Computed values

Calculations on the gas-phase dissociative electron attachment e⁻ + Ni(EtCp)H → Ni(EtCp)⁻ + H with ωB97M-V//ωB97X-D3(BJ) (remark: not checked against measurements; a ground state's spin is unsure) yield a thermochemical threshold energy at 0 K of 2.24 eV. With PBE0-D3(BJ)//ωB97X-D3(BJ), we obtain for the gas-phase dissociative electron attachment e⁻ + Ta(NEtMe)3 → Ta(NEtMe)2⁻ + NEtMe (remark: not checked against measurements; a ground state's spin is unsure) a thermochemical threshold energy at 0 K of 3.44 eV. With r2SCAN-D4//ωB97X-D3(BJ), we obtain for dissociative ionization of gaseous SnF(OH) into Sn(OH) + F⁺ + 2 e⁻ by electron impact (remark: not checked against measurements) a thermochemical threshold energy at 0 K of 22.86 eV. Calculations on the gas-phase ion-pair formation e⁻ + Si(SiMe3)Cl2 → Si(SiMe3)Cl⁺ + Cl⁻ + e⁻ with ωB97M-V//ωB97X-D3(BJ) (remark: not checked against measurements) yield a thermochemical threshold energy at 0 K of 7.41 eV. Calculations on the gas-phase dissociative electron attachment e⁻ + GaH3(OMe2) → GaH2(OMe2)⁻ (as loosely held pieces) + H with CCSD(T)//ωB97X-D3(BJ) (remark: not checked against measurements) yield a thermochemical threshold energy at 0 K of 2.69 eV. With r2SCAN-D4//ωB97X-D3(BJ), we obtain for dissociative electron attachment to gas-phase CuCl(PH3) giving Cu(PH3)⁻ (a weakly bound complex of fragments) + Cl (remark: not checked against measurements) a thermochemical threshold energy at 0 K of 4.34 eV. Calculations on dissociative ionization of gaseous POCl2 into PCl2 + O⁺ + 2 e⁻ by electron impact with r2SCAN-D4//ωB97X-D3(BJ) (remark: not checked against measurements) yield a thermochemical threshold energy at 0 K of 18.70 eV. With ωB97M-V//ωB97X-D3(BJ), we obtain for the gas-phase dissociative ionization e⁻ + AlMe2(hfac) → AlMe2 + hfac⁺ (rearranged) + 2 e⁻ (hfac: hexafluoroacetylacetonato) (remark: not checked against measurements) a thermochemical threshold energy at 0 K of 16.05 eV. With PBE0-D3(BJ)//ωB97X-D3(BJ), we obtain for the gas-phase dissociative ionization e⁻ + SnCl3(dmae) → SnCl2(dmae) + Cl⁺ + 2 e⁻ (dmae: 2-dimethylaminoethoxo) (remark: not checked against measurements) a thermochemical threshold energy at 0 K of 16.50 eV. With ωB97M-V//ωB97X-D3(BJ), we obtain for the gas-phase dissociative electron attachment e⁻ + ZnMe2(NH3) → ZnMe(NH3) + CH3⁻ (remark: not checked against measurements) a thermochemical threshold energy at 0 K of 3.16 eV. With ωB97M-V//ωB97X-D3(BJ), we obtain for the gas-phase dissociative ionization e⁻ + Ru(PhEt)(dmbd) → Ru(dmbd) + PhEt⁺ + 2 e⁻ (PhEt: ethylbenzene, dmbd: 2,3-dimethylbutadiene) (remark: not checked against measurements) a thermochemical threshold energy at 0 K of 11.70 eV. With PBE0-D3(BJ)//ωB97X-D3(BJ), we obtain for dissociative ionization of gaseous ZrCl3(NSi2H6) by electron impact to give rearranged ZrCl2(NSi2H6)⁺, neutral Cl and 2 outgoing electrons (remark: not checked against measurements) a thermochemical threshold energy at 0 K of 11.34 eV. Calculations on the gas-phase dissociative ionization e⁻ + GaMe3(NH3) → GaMe2(NH3) + CH3⁺ + 2 e⁻ with r2SCAN-D4//ωB97X-D3(BJ) (remark: not checked against measurements) yield a thermochemical threshold energy at 0 K of 13.22 eV. Calculations on the gas-phase ion-pair formation e⁻ + GaMe(OSiH3) → GaMe⁺ + SiH3O⁻ + e⁻ with PBE0-D3(BJ)//ωB97X-D3(BJ) (remark: not checked against measurements) yield a thermochemical threshold energy at 0 K of 7.75 eV. With r2SCAN-D4//ωB97X-D3(BJ), we obtain for the process AsBr(g) + e⁻ → As(g) + Br⁺(g) + 2e⁻ (remark: not checked against measurements) a thermochemical threshold energy at 0 K of 14.63 eV. Calculations on the gas-phase ion-pair formation e⁻ + Nb(NtBu)Cl2 → NbCl2⁻ + NtBu⁺ (rearranged) + e⁻ with PBE0-D3(BJ)//ωB97X-D3(BJ) (remark: not checked against measurements; a ground state's spin is unsure) yield a thermochemical threshold energy at 0 K of 10.06 eV.